DFT results

## TiCl4 on clean CoSi2(111) with a Si-Co-Si trilayer termination, molecular adsorption, coverage 0.91 nm⁻²
r2SCAN+rVV10 results
remark: not checked against measurements; at best metastable, as a reacted form is lower in r2SCAN+rVV10
electronic adsorption energy ΔE_ads, exothermic negative: -1.17 eV

## CF2O on Rh(211)
optB88-vdW//rev-vdW-DF2 results
remark: the same calculation in rev-vdW-DF2 missed its lab check; some starts fell apart, so it may be short-lived
adsorbate binding energy (negative = attractive): -0.91 eV
E_form using H2O, CH4, HF and H2 gases as references: 1.77 eV

## SiCl4 adsorption on clean Ia-3 Y2O3(111), molecular adsorption, coverage 0.52 nm⁻²
RPA+rSE@PBEsol//r2SCAN+rVV10 results
remark: not checked against measurements; at best metastable, as a reacted form is lower in r2SCAN+rVV10
electronic adsorption energy ΔE_ads, exothermic negative: -0.81 eV

## GeCl4/α-cristobalite SiO2(101), single-silanol density 4.9 nm⁻², molecular adsorption, coverage 0.61 nm⁻²
rev-vdW-DF2//r2SCAN+rVV10 results
remark: the same calculation in r2SCAN+rVV10 missed its lab check
electronic adsorption energy ΔE_ads, exothermic negative: -0.36 eV